DFT results

G0W0@r²SCAN + r²SCAN relaxation energies gives Gd on Si's site in 3C-SiC (F-43m) (remark: not converged with the cell's size; not checked against measurements; 4f levels left out) a transition level above valence band (0/-1) of 1.15 eV.